Computed values

| formula | symmetry | system | theory | remark | result |
|---|---|---|---|---|---|
| Si2CN4 | No. 41 | Al_i | G0W0 from r²SCAN + r²SCAN relaxation energies | a lower state may be missing; an unsure finite-size correction; the carriers may be the host's own; a charge may not be stable; the host's gap may be too narrow; a doubtful quasiparticle; not converged with the cell's size; not checked against measurements | (-3/-1) thermodynamic transition level above the valence band edge 5.42 eV |
| a single Pt adatom on Pt(111) with a quarter monolayer of O | - | - | r²SCAN+rVV10 | not checked against measurements; the adatom is metastable, as it's lower once it enters or rearranges the surface; the program warned about an electronic state; the added element's arrangement is assumed | hopping barrier along the easiest diffusion direction 0.728 eV |
| hydroxylated hexagonal La2O3(0001) surface at a coverage of 10.0 OH nm⁻² | - | O atom (in CH3O3S; bonded to S, and to La of the surface; accepting an H bond from O) of the adsorbed product of the step OH* + MeSO3H → O3SMe* + H2O, adsorbed at an areal density of 0.83/nm² | r²SCAN ΔSCF on r²SCAN+rVV10 geometries | not checked against measurements; one of several forms of this termination; the surface is metastable, as it has a lower form; the product may have lower forms | initial-state part of the O 1s shift (relative to O bonded to S in gaseous MeSO3H) -0.74 eV |
| amorphous 5:1:6 indium-gallium-zinc oxide | - | Zn atom (with a share of the trapped electrons; neighbours O at 1.94, 1.96 and 2.03 Å; nearest metal In at 2.64 Å; 2.23 Å from the defect) at an O vacancy (charge 0; the missing O was bonded to 2 In and 2 Zn; nearest metals In at 1.4 Å, Zn at 2.2 Å, Zn at 2.6 Å, Zn at 2.6 Å and In at 2.7 Å) | HSE06 ΔSCF on r²SCAN geometries | not checked against measurements; a learned potential made the glass | Zn 2p core-level shift (CLS) from the mean Zn binding energy in the pristine film 0.10 eV |
| Cu in place of one Si atom in the top plane of the Mo/Si-terminated tetragonal MoSi2(110) surface | - | - | rev-vdW-DF2 | - | perpendicular height of copper measured from the outermost atoms of the clean surface 0.20 Å; Cu displacement from the ideal lattice site 0.20 Å; shortest d(Cu–Si) 2.54 Å; shortest d(Cu–Mo) 2.70 Å; Bader net atomic charge Q(Cu) -0.07 e; maximum host-atom displacement 0.08 Å |
| amorphous InGaZnO4 of low density (5.24 g/cm³) | - | Ga atom (bonded to 4 O; 2.98 Å from the defect) at interstitial H (charge +1; as a hydroxyl; nearest metals Ga at 2.5 Å, Zn at 2.7 Å, In at 2.9 Å, Ga at 3.0 Å and In at 3.0 Å) | HSE06 on r²SCAN geometries | such values missed their lab check; a learned potential made the glass | ⁷¹Ga quadrupole coupling constant (C_Q) -22.9 MHz |
| amorphous SiBCN containing 8 atomic percent hydrogen (modeled as Si28B24N54C8H10) | - | reaction Si-C + NH3 → Si-NH2 + H-C of one molecule with one Si-C bond, one bond picked for low TS energy, initial length 1.93 Å, attacked Si coordination: 3 N + 1 C, leaving C coordination: 2 B + 2 Si (95°, 112°, 129° to the bond), values at the TS | r²SCAN+rVV10 | the glass is a bond-switching model | imaginary normal-mode frequency with the remainder of the glass matrix immobilized 141 cm-1; distance between the attacked Si and the leaving C 3.03 Å; separation between the Si under attack and the incoming molecule's N 1.80 Å; separation of the migrating hydrogen from the molecule-derived nitrogen 1.11 Å; r(leaving C···transferred H) 1.69 Å |
| dissociative electron capture by gaseous WCl3Br2 to give WCl2Br2⁻ and atomic chlorine | - | - | PBE0-D3(BJ)//ωB97X-D3(BJ) | not checked against measurements | thermodynamic threshold energy at 0 K 0.54 eV |